Computed values

r²SCAN run on Mg3Rh4Sn (space group R-3m) finished: average Bader charge of Mg = 1.59 e, average Bader charge of Rh = -1.34 e, average Bader charge of Sn = 0.58 e
r²SCAN run on Ta2Pd9Al (space group P4/mmm) finished: size of the Al NMR quadrupolar coupling CQ = 0.178 MHz, highest-frequency Al NQR line = 0.053 MHz
r2SCAN+U run on MgMo2O2(PO4)2 (space group P1) finished: C24 = 19.2 GPa, C25 = 1.7 GPa, C26 = -3.4 GPa, C34 = -2.2 GPa, C35 = -20.5 GPa, C36 = -0.1 GPa
r2SCAN+U run on Cr2P5O16 (space group P2/c) finished: ⟨V_Bader⟩(Cr) = 7.1 Å^3, ⟨V_Bader⟩(P) = 2.8 Å^3, ⟨V_Bader⟩(O) = 15.7 Å^3
r2SCAN+rVV10 run on C26H30Co2N16O6 (space group P-1) finished: E_f = -0.11 eV/atom
r²SCAN run on Y3Mg3Ir2Al (space group P-62m) finished: R(450 nm) = 59 %, R(550 nm) = 58 %, R(633 nm) = 61 %, R(650 nm) = 62 %
r²SCAN run on Zr6IrIn2 (space group P-62m) finished: total magnetic moment per atom = 0.12 μB/atom
r²SCAN run on Zr6NbRh5 (space group Immm) finished: DOS(EF) = 0.74 per eV per atom
r²SCAN run on K2Ag2NpS4 (space group C2/m) finished: me* (DOS) = 9.4 m0, Nc at 300 K = 7.3e+20 cm^-3, energy of the next same-spin conduction band above the lowest conduction band = 0.00 eV, effective mass (holes) = 1.3 m0, hole density-of-states effective mass = 2.4 m0, VB effective density of states at 300 K = 9.2e+19 cm^-3
r²SCAN run on Ag3CrO4F (space group P-43m) finished: EFG tensor eigenvalue Vzz for Ag = -1.90 ×10²¹ V/m², Ag quadrupolar asymmetry parameter ηQ = 0.00, EFG tensor eigenvalue Vzz for Cr = 0.00 ×10²¹ V/m², EFG tensor eigenvalue Vzz for O = 2.32 ×10²¹ V/m², O quadrupolar asymmetry parameter ηQ = 0.00, size of the O NMR quadrupolar coupling CQ = 1.44 MHz
r2SCAN+U run on RbNp(SO4)2 (space group P21/c) finished: calculated VBM–CBM gap = 3.01 eV
r²SCAN run on Ca2BiPdO6 (space group P21/c) finished: C_abs/V of a small sphere in water (400–700 nm) = 13 μm²/μm³, C_abs/V of a small sphere in water (700–1350 nm) = 6.9 μm²/μm³
r²SCAN run on BaZn (space group Cmcm) finished: mean atomic volume = 34.9 Å3/atom
r²SCAN run on VWRh6 (space group P-6m2) finished: ωp = 4.74 eV, √⟨v_F²⟩ = 4.38 ×10⁵ m/s, resistivity–mean free path product (ρλ) = 10.5 ×10⁻¹⁶ Ω m², plasma frequency along the direction where it is lowest = 4.63 eV, ωp,max = 4.96 eV, ρλ product along the best axis = 9.07 ×10⁻¹⁶ Ω m²
r²SCAN run on NiInTiS3 (space group P21/m) finished: C44 = 30.5 GPa, C55 = 28.4 GPa, C66 = 25.1 GPa, C15 = 3.7 GPa, C25 = 6.1 GPa, C35 = 23.2 GPa
r²SCAN run on Sr2TeO5 (space group Cmcm) finished: average Bader charge of Sr = 1.63 e, average Bader charge of Te = 3.38 e, average Bader charge of O = -1.33 e